Task: estimate the result of a mean-field microkinetic model on optB88-vdW//rev-vdW-DF2 (worse than guessing on published processes) for thermal ALD of Mo on Mo(111) from MoOCl4, then B2H6 (doses: 10 Pa for 2 s then 100 Pa for 10 s, with 5 s purges) (remark: this model missed its lab check; saturation is unsure, as dense layers rebuild the surface; self-limited growth, with solid MoB favoured).
Answer: net Mo growth per cycle (200 °C) 0.41 atoms/nm²

Q: What does a mean-field microkinetic model on r²SCAN+rVV10//rev-vdW-DF2 (worse than guessing on published processes) give for thermal atomic layer deposition of MoSi2 on the Si-terminated (10-11) surface of hexagonal MoSi2 using MoCl4 followed by Si2H6 (doses: 10 Pa for 2 s then 100 Pa for 10 s, with 5 s purges) (remark: this model missed its lab check; some by-products' volatility is assumed; saturation is unsure, as dense layers rebuild the surface; self-limited growth)?
A: The net Mo growth per cycle (200 °C) is 0.93 atoms/nm², the net Si growth per cycle (200 °C) is 1.9 atoms/nm², the net Mo growth per cycle (300 °C) is 5.4 atoms/nm² and the net Si growth per cycle (300 °C) is 11 atoms/nm².